First-principles data

Formula & Symmetry & Method & Volume [Å³ per atom] \\
\hline
C9H24Al2N2 & P2/c & r²SCAN+rVV10 & 8.5 \\
cerium thorium sulfide (Ce2ThS5) & Pnma & r²SCAN & 23.9 \\
niobium cobalt arsenide (NbCoAs2) & Pnma & r²SCAN & 15.3 \\
YCuAl2 intermetallic & Cmcm & r²SCAN & 18.9 \\
IrAl6Ge2 & P-62m & r²SCAN & 16.5 \\
Co2Ni8Pt intermetallic & C2/m & r²SCAN & 11.0 \\
Sc4NiZn3 intermetallic & P4/mmm & r²SCAN & 17.7 \\
Y3Ag4Si4 & Immm & r²SCAN & 19.2 \\
CsMg4P3 & P4/mmm & r²SCAN+rVV10 & 24.8 \\
Cu8GaAl2 & C2/m & r²SCAN & 12.2 \\
Ti5Mn4Fe & P4/mmm & r²SCAN & 13.7 \\
magnesium manganese niobium oxide (Mg2MnNbO6) & P1 & r²SCAN+U & 10.6 \\